First-principles data

Compound, Symmetry, Method, Remark, E_form [eV atom⁻¹], expt.
HfPt2Ga intermetallic, "P6_3/mmc, #194", hybrid DFT (HSE06), -, -1.2, -
ordered Ba0.5Sr0.5LaZn2Si2, "C2/m, #12", DFT (PBEsol), -, -0.5, -
Zn2In, Pmmn, hybrid DFT (HSE06), doubtful: it includes the strain energy of another functional's geometry, 0.1, -
cesium aluminum fluoride (Cs2AlF5), "P4/mmm, #123", PET-MAD-S 1.6 (machine-learned potential), -, -3.5, -
AgCNS, "R3m, #160", DFT (PBEsol), -, 0.3, "AgCNS (thiocyanate, C2/c): formation enthalpy = 21 kcal/mol (298 K)"
In5GaSb6, P3m1, DFT (r2SCAN), -, -0.2, -
NbRuCu2 intermetallic, "P4/mmm, #123", DFT (LDA), -, 0.0, -
calcium zirconium niobium boride (CaZrNb2B8), "Immm, #71", DFT (LDA), doubtful: it includes the strain energy of another functional's geometry, -0.8, -
scandium titanium nitride (ScTi2N3), "P-3m1, #164", DFT (PBEsol), doubtful: two programs disagree under PBEsol, -2.0, -
hafnium nickel silicide (HfNi2Si2), "I4/mmm, #139", MACE-MPA-0 (machine-learned potential), -, -0.8, -
magnesium tin arsenide (MgSn2As2), "Cmc2_1, #36", MACE-MPA-0 (machine-learned potential), -, -0.1, -
lithium strontium silver oxide (LiSr2AgO4), "P4/mmm, #123", MACE-MPA-0+D3(BJ) (machine-learned potential), -, -2.0, -
Sc3Au2Zn intermetallic, "P4/mmm, #123", vdW-DF-cx, doubtful: it includes the strain energy of another functional's geometry, -0.7, -
MgTi2Ir intermetallic, "Fm-3m, #225", DFT (PBEsol), -, -0.3, -
CaMg2Au3 intermetallic, "P4/mmm, #123", PET-OMat-S (machine-learned potential), -, -0.7, -
ordered Sn0.5Ge0.5Te1.75Se0.25, "P1, #1", hybrid DFT (HSE06), doubtful: it includes the strain energy of another functional's geometry, -0.1, -